Task: estimate the r2SCAN+rVV10 result for La3YSc3Se8 [R-3m].
Answer: ΔEf -2.10 eV per atom

Task: estimate the r2SCAN result for NpAm4O10 [I4/mmm].
Answer: 6d orbital population per Np atom (occupied states) 1.4, centroid of the occupied Np 6d PDOS (EF = 0) -4.74 eV, 5f orbital population per Np atom (occupied states) 3.7, centroid of the occupied Np 5f PDOS (EF = 0) -1.31 eV, 6d orbital population per Am atom (occupied states) 1.2 and centroid of the occupied Am 6d PDOS (EF = 0) -4.33 eV

Q: What does r2SCAN+U give for KPb2UCl8 [P2/m]?
A: The ΔEf is -1.79 eV per atom.

Task: estimate the r2SCAN+rVV10 shifted to the HSE06 gap result for Cs2NpO2S2 [C2/m].
Answer: n (λ = 589 nm, E at 18° to a) 2.02, index of refraction at 589 nm for light polarized 11° from the c-axis 2.25 and refractive index n along [010] at λ = 589 nm 2.72

Q: What does r2SCAN give for Co2AlGe2 [P-3m1]?
A: The optical dielectric constant (real part, 633 nm) is 5.4 and the absorptive part ε2 of the complex permittivity for 633 nm light is 17.

Q: What does r2SCAN + SOC give for RaCeN2 [P63/mmc]?
A: The hole-band spin splitting is 0.00 meV, the linear spin-splitting coefficient for holes is 0.00 eV Å, the conduction-electron spin splitting is 0.00 meV and the linear spin-splitting coefficient of the conduction band is 0.00 eV Å.

Task: estimate the r2SCAN result for Mn2CuZn9 [P-1].
Answer: magnetic moment per atom 0.00 μ_B/atom

Q: What does r2SCAN+rVV10 give for C13H14O3S [P-1]?
A: The electric field gradient Vzz at S is -27.0 ×10²¹ V/m², the EFG asymmetry parameter η at the S site is 0.62, the magnitude of e²qQ/h at the S site is 45.3 MHz and the highest nuclear quadrupole resonance frequency of sulfur is 24.1 MHz.